Simulation summary

beta-V2O5P (I4_1/amd, tetragonal)
functional: r2SCAN+U
formation energy from the elements: -2.52 eV/atom

FeAlO4H2 (Pmn2_1, orthorhombic)
functional: r2SCAN+rVV10
formation energy from the elements: -1.98 eV/atom

V3Sr2Ba2TlO12 (P2_1/m, monoclinic)
functional: DFT (r2SCAN)
formation energy from the elements: -2.91 eV/atom

RhLuGe2 (Pnma, orthorhombic)
functional: DFT (r2SCAN)
formation energy from the elements: -0.79 eV/atom

Tm9Ca4O8H4F15 (P6_3mc, hexagonal)
functional: DFT (r2SCAN)
formation energy from the elements: -3.79 eV/atom

Bi2O3 (C2/c)
functional: r2SCANh
formation energy from the elements: -1.20 eV/atom
observed: Bi2O3 (P21/c): formation enthalpy = -1.19 eV/atom

Cu3BS4 (P-43m)
functional: DFT (r2SCAN)
formation energy from the elements: -0.40 eV/atom

IrThSb (P6_3mc, hexagonal)
functional: DFT (r2SCAN)
formation energy from the elements: -0.99 eV/atom

La2CaSi2S2 (R-3m, rhombohedral)
functional: DFT (r2SCAN)
formation energy from the elements: -1.72 eV/atom

Nb2Ti3Cu2O12 (C2, monoclinic)
functional: hybrid DFT (HSE06)
formation energy from the elements: -2.59 eV/atom

PH4F (F-43m, cubic)
functional: r2SCAN+rVV10
formation energy from the elements: -0.48 eV/atom

NH4AlGeO4 (Pna21)
functional: DFT (r2SCAN)
formation energy from the elements: -1.53 eV/atom